First-principles data

Formula  Symmetry  System  Method  Result  observed
FeCo  Cmmm  pressure: 6 GPa  DFT (PBEsol)  a-axis lattice constant 2.752 angstrom; b-axis length 3.941 angstrom; length of lattice vector c 3.909 angstrom; calculated density 8.991 g/cm3; average nearest-neighbor distance 2.390 angstrom; shortest Fe nearest-neighbour distance 2.390 angstrom  FeCo (phase not stated) at ambient pressure: density = 8.3 g/cm³ (Permendur, nominal 50% Co)
InNa₅Se₂S₂  P2₁  -  DFT (PBEsol)  a-axis lattice constant 6.813 angstrom; b-axis length 9.097 angstrom; length of lattice vector c 7.898 angstrom; calculated density 3.065 g/cm3; average nearest-neighbor distance 2.662 angstrom; ∠(a, c) of the conventional cell 90.11 deg  -
GeSn₂C₂  Imm2  -  rev-vdW-DF2  a-axis lattice constant 2.991 angstrom; b-axis length 3.006 angstrom; length of lattice vector c 39.07 angstrom; calculated density 6.316 g/cm3; average nearest-neighbor distance 2.131 angstrom; shortest C nearest-neighbour distance 1.702 angstrom  -
NbTaSb₂O₁₀  Pm  -  DFT (PBEsol)  a-axis lattice constant 6.751 angstrom; b-axis length 3.823 angstrom; length of lattice vector c 7.752 angstrom; calculated density 5.860 g/cm3; average nearest-neighbor distance 1.930 angstrom; ∠(a, c) of the conventional cell 106.4 deg  -
Fe4Co3Ni  Im-3m  +1% uniaxial strain along [111]  DFT (PBE)  a-axis lattice constant 5.694 angstrom; calculated density 8.256 g/cm3; average nearest-neighbor distance 2.459 angstrom; shortest Fe nearest-neighbour distance 2.459 angstrom; maximum first-shell bond length around iron 2.486 angstrom; mean lateral strain ε_lat -0.230 %  -
ErLiSe₂  R-3m  (0001)-plane biaxial strain: -1.2%  DFT (PBE)  a-axis lattice constant 4.035 angstrom; length of lattice vector c 19.37 angstrom; calculated density 6.059 g/cm3; average nearest-neighbor distance 2.827 angstrom; shortest Er nearest-neighbour distance 2.849 angstrom; maximum first-shell bond length around erbium 2.849 angstrom  -
Mo₂WNbSe₈  Imm2  (010)-plane biaxial strain: +1.5%  PBE+D3(BJ)  a-axis lattice constant 3.367 angstrom; b-axis length 25.08 angstrom; length of lattice vector c 5.831 angstrom; calculated density 7.420 g/cm3; average nearest-neighbor distance 2.547 angstrom; shortest Se nearest-neighbour distance 2.539 angstrom  -
Al₄As₃Sb  Cm  (010)-plane biaxial strain: -0.5%  DFT (PBE)  a-axis lattice constant 13.66 angstrom; b-axis length 4.156 angstrom; length of lattice vector c 7.137 angstrom; calculated density 3.782 g/cm3; average nearest-neighbor distance 2.496 angstrom; shortest As nearest-neighbour distance 2.456 angstrom  -
AlGaIn₂O₆  R3  -  DFT (PBE)  a-axis lattice constant 5.232 angstrom; length of lattice vector c 14.23 angstrom; calculated density 6.237 g/cm3; average nearest-neighbor distance 1.984 angstrom  -
Na2Re2AsP  P4mm  -1.5% biaxial strain in the (001) plane  DFT (PBE)  a-axis lattice constant 3.907 angstrom; length of lattice vector c 7.288 angstrom; calculated density 7.826 g/cm3; average nearest-neighbor distance 2.625 angstrom; shortest As nearest-neighbour distance 2.543 angstrom; maximum first-shell bond length around arsenic 2.543 angstrom  -
NbTaCN  R3m  -  DFT (PBE)  a-axis lattice constant 3.154 angstrom; length of lattice vector c 15.51 angstrom; calculated density 11.19 g/cm3; average nearest-neighbor distance 2.196 angstrom  -
SnPbO₃  Amm2  -  DFT (PBE)  a-axis lattice constant 4.130 angstrom; b-axis length 5.868 angstrom; length of lattice vector c 5.928 angstrom; calculated density 8.643 g/cm3; average nearest-neighbor distance 2.128 angstrom  SnPbO3 (phase not stated): density = 8.1 g/cm³